Simulation summary

Calculations on La2PdPt4Ge3 (space group P-4m2) with r²SCAN yield a partial DOS of La 5d states at E_F per eV and La atom of 0.63, a partial DOS of La 4f states at E_F per eV and La atom of 0.090, a partial DOS of Pd 4d states at E_F per eV and Pd atom of 0.41, a partial DOS of Pt 5d states at E_F per eV and Pt atom of 0.38, a partial DOS of Ge 4s states at E_F per eV and Ge atom of 0.040 and a partial DOS of Ge 4p states at E_F per eV and Ge atom of 0.55.

Calculations on CuSbTe (space group Pnma) with r2SCAN+rVV10 yield a partial DOS of Cu 3d states at E_F per eV and Cu atom of 0.016, a partial DOS of Sb 5s states at E_F per eV and Sb atom of 0.003, a partial DOS of Sb 5p states at E_F per eV and Sb atom of 0.035, a partial DOS of Te 5s states at E_F per eV and Te atom of 0.003 and a partial DOS of Te 5p states at E_F per eV and Te atom of 0.036.

With r²SCAN, we obtain for GaAuLa4O (space group Cmcm) a partial DOS of La 5d states at E_F per eV and La atom of 0.26, a partial DOS of La 4f states at E_F per eV and La atom of 0.045, a partial DOS of Au 5d states at E_F per eV and Au atom of 0.026, a partial DOS of Ga 4s states at E_F per eV and Ga atom of 0.024, a partial DOS of Ga 4p states at E_F per eV and Ga atom of 0.41 and a partial DOS of O 2p states at E_F per eV and O atom of 0.010.

With r²SCAN, we obtain for AuPdSrBa (space group Amm2) a partial DOS of Ba 5d states at E_F per eV and Ba atom of 0.54, a partial DOS of Sr 4d states at E_F per eV and Sr atom of 0.42, a partial DOS of Pd 4d states at E_F per eV and Pd atom of 0.082 and a partial DOS of Au 5d states at E_F per eV and Au atom of 0.032.

Calculations on Mg14MnBi (space group P-6m2) with r²SCAN yield a partial DOS of Mn 3d states at E_F per eV and Mn atom of 0.81, a partial DOS of Bi 6s states at E_F per eV and Bi atom of 0.010 and a partial DOS of Bi 6p states at E_F per eV and Bi atom of 0.39.

Calculations on Gd3Co3Ga (space group Cmcm) with r²SCAN yield a partial DOS of Gd 5d states at E_F per eV and Gd atom of 0.69, a partial DOS of Gd 4f states at E_F per eV and Gd atom of 0.035, a partial DOS of Co 3d states at E_F per eV and Co atom of 0.48, a partial DOS of Ga 4s states at E_F per eV and Ga atom of 0.026 and a partial DOS of Ga 4p states at E_F per eV and Ga atom of 0.48.

With r²SCAN, we obtain for InCuO3 (space group R3m) a partial DOS of Cu 3d states at E_F per eV and Cu atom of 0.70, a partial DOS of In 5s states at E_F per eV and In atom of 0.017, a partial DOS of In 5p states at E_F per eV and In atom of 0.011 and a partial DOS of O 2p states at E_F per eV and O atom of 0.29.

Calculations on Ga2CuPd4Fe (space group P4/mmm) with r²SCAN yield a partial DOS of Fe 3d states at E_F per eV and Fe atom of 1.10, a partial DOS of Pd 4d states at E_F per eV and Pd atom of 0.22, a partial DOS of Cu 3d states at E_F per eV and Cu atom of 0.11, a partial DOS of Ga 4s states at E_F per eV and Ga atom of 0.049 and a partial DOS of Ga 4p states at E_F per eV and Ga atom of 0.38.

With r2SCAN+rVV10, we obtain for samarium tritelluride (space group Cmcm) a partial DOS of Sm 5d states at E_F per eV and Sm atom of 0.034, a partial DOS of Te 5s states at E_F per eV and Te atom of 0.016 and a partial DOS of Te 5p states at E_F per eV and Te atom of 0.23.

Calculations on InMg2 (space group P-62m) with r²SCAN yield a partial DOS of In 5s states at E_F per eV and In atom of 0.082 and a partial DOS of In 5p states at E_F per eV and In atom of 0.43.

With r²SCAN, we obtain for Mo5Ta4Zr (space group P4/mmm) a partial DOS of Zr 4d states at E_F per eV and Zr atom of 0.72, a partial DOS of Ta 5d states at E_F per eV and Ta atom of 0.46 and a partial DOS of Mo 4d states at E_F per eV and Mo atom of 0.90.

With r²SCAN, we obtain for GaRh2Y (space group R-3m) a partial DOS of Y 4d states at E_F per eV and Y atom of 0.45, a partial DOS of Rh 4d states at E_F per eV and Rh atom of 0.38, a partial DOS of Ga 4s states at E_F per eV and Ga atom of 0.030 and a partial DOS of Ga 4p states at E_F per eV and Ga atom of 0.30.

Calculations on Zn9Ir4Ti11 (space group Cmmm) with r²SCAN yield a partial DOS of Ti 3d states at E_F per eV and Ti atom of 0.67, a partial DOS of Ir 5d states at E_F per eV and Ir atom of 0.16 and a partial DOS of Zn 3d states at E_F per eV and Zn atom of 0.011.

Calculations on CuMgCr4Se8 (space group F-43m) with r²SCAN yield a partial DOS of Cu 3d states at E_F per eV and Cu atom of 0.66, a partial DOS of Cr 3d states at E_F per eV and Cr atom of 0.23 and a partial DOS of Se 4p states at E_F per eV and Se atom of 0.44.

With r²SCAN, we obtain for AlVB (space group Cmcm) a partial DOS of V 3d states at E_F per eV and V atom of 1.29, a partial DOS of Al 3p states at E_F per eV and Al atom of 0.13 and a partial DOS of B 2p states at E_F per eV and B atom of 0.053.

Calculations on Cu2PtY6 (space group Immm) with r²SCAN yield a partial DOS of Y 4d states at E_F per eV and Y atom of 0.92, a partial DOS of Pt 5d states at E_F per eV and Pt atom of 0.18 and a partial DOS of Cu 3d states at E_F per eV and Cu atom of 0.085.

With r²SCAN, we obtain for Y4Ca3S8 (space group C2/m) a partial DOS of Ca 3d states at E_F per eV and Ca atom of 0.19, a partial DOS of Y 4d states at E_F per eV and Y atom of 0.60 and a partial DOS of S 3p states at E_F per eV and S atom of 0.038.

With r²SCAN, we obtain for In2Cu3PdZr2 (space group P-4m2) a partial DOS of Zr 4d states at E_F per eV and Zr atom of 0.50, a partial DOS of Pd 4d states at E_F per eV and Pd atom of 0.12, a partial DOS of Cu 3d states at E_F per eV and Cu atom of 0.055, a partial DOS of In 5s states at E_F per eV and In atom of 0.013 and a partial DOS of In 5p states at E_F per eV and In atom of 0.18.

Calculations on NiCo2Zr2 (space group C2/c) with r²SCAN yield a partial DOS of Zr 4d states at E_F per eV and Zr atom of 0.82, a partial DOS of Co 3d states at E_F per eV and Co atom of 0.63 and a partial DOS of Ni 3d states at E_F per eV and Ni atom of 0.71.

Calculations on Cu2Pd3Mo (space group P4/mmm) with r²SCAN yield a partial DOS of Mo 4d states at E_F per eV and Mo atom of 1.26, a partial DOS of Pd 4d states at E_F per eV and Pd atom of 0.40 and a partial DOS of Cu 3d states at E_F per eV and Cu atom of 0.23.

With r²SCAN, we obtain for Ti4ZrS8 (space group R-3m) a partial DOS of Zr 4d states at E_F per eV and Zr atom of 0.53, a partial DOS of Ti 3d states at E_F per eV and Ti atom of 1.31 and a partial DOS of S 3p states at E_F per eV and S atom of 0.10.

With r²SCAN, we obtain for Mn2CrV (space group P4/mmm) a partial DOS of V 3d states at E_F per eV and V atom of 0.21, a partial DOS of Cr 3d states at E_F per eV and Cr atom of 0.37 and a partial DOS of Mn 3d states at E_F per eV and Mn atom of 0.14.

With r²SCAN, we obtain for SrPt2InSn (space group P4/nmm) a partial DOS of Sr 4d states at E_F per eV and Sr atom of 0.49, a partial DOS of Pt 5d states at E_F per eV and Pt atom of 0.31, a partial DOS of In 5s states at E_F per eV and In atom of 0.052, a partial DOS of In 5p states at E_F per eV and In atom of 0.65, a partial DOS of Sn 5s states at E_F per eV and Sn atom of 0.071 and a partial DOS of Sn 5p states at E_F per eV and Sn atom of 0.49.

Calculations on AuRu4Zr5 (space group P4/mmm) with r²SCAN yield a partial DOS of Zr 4d states at E_F per eV and Zr atom of 0.48, a partial DOS of Ru 4d states at E_F per eV and Ru atom of 0.22 and a partial DOS of Au 5d states at E_F per eV and Au atom of 0.11.

With r²SCAN, we obtain for SnCa4Sb (space group P4/mmm) a partial DOS of Ca 3d states at E_F per eV and Ca atom of 0.61, a partial DOS of Sn 5s states at E_F per eV and Sn atom of 0.009, a partial DOS of Sn 5p states at E_F per eV and Sn atom of 0.051, a partial DOS of Sb 5s states at E_F per eV and Sb atom of 0.006 and a partial DOS of Sb 5p states at E_F per eV and Sb atom of 0.023.

Calculations on BiPd9Mg2 (space group P4/mmm) with r²SCAN yield a partial DOS of Pd 4d states at E_F per eV and Pd atom of 0.88, a partial DOS of Bi 6s states at E_F per eV and Bi atom of 0.037 and a partial DOS of Bi 6p states at E_F per eV and Bi atom of 0.27.

With r²SCAN, we obtain for In3W2Sc4C3 (space group C2/c) a partial DOS of Sc 3d states at E_F per eV and Sc atom of 0.37, a partial DOS of W 5d states at E_F per eV and W atom of 0.53, a partial DOS of In 5s states at E_F per eV and In atom of 0.046, a partial DOS of In 5p states at E_F per eV and In atom of 0.19 and a partial DOS of C 2p states at E_F per eV and C atom of 0.087.

Calculations on MnCrYbP2 (space group I-4m2) with r²SCAN yield a partial DOS of Yb 5d states at E_F per eV and Yb atom of 0.10, a partial DOS of Yb 4f states at E_F per eV and Yb atom of 1.15, a partial DOS of Cr 3d states at E_F per eV and Cr atom of 0.81, a partial DOS of Mn 3d states at E_F per eV and Mn atom of 0.52 and a partial DOS of P 3p states at E_F per eV and P atom of 0.26.

With r²SCAN, we obtain for Ni5Co (space group C2/m) a partial DOS of Co 3d states at E_F per eV and Co atom of 0.99 and a partial DOS of Ni 3d states at E_F per eV and Ni atom of 0.87.

With r²SCAN, we obtain for Ni2TiMg3 (space group Fd-3m) a partial DOS of Ti 3d states at E_F per eV and Ti atom of 0.80 and a partial DOS of Ni 3d states at E_F per eV and Ni atom of 0.34.

With r2SCAN+rVV10, we obtain for Ge2Te3 (space group R-3m) a partial DOS of Ge 4s states at E_F per eV and Ge atom of 0.27, a partial DOS of Ge 4p states at E_F per eV and Ge atom of 0.085, a partial DOS of Te 5s states at E_F per eV and Te atom of 0.008 and a partial DOS of Te 5p states at E_F per eV and Te atom of 0.60.

Calculations on La2Ag5Zn5 (space group Pmmm) with r²SCAN yield a partial DOS of La 5d states at E_F per eV and La atom of 1.30, a partial DOS of La 4f states at E_F per eV and La atom of 0.13, a partial DOS of Ag 4d states at E_F per eV and Ag atom of 0.047 and a partial DOS of Zn 3d states at E_F per eV and Zn atom of 0.007.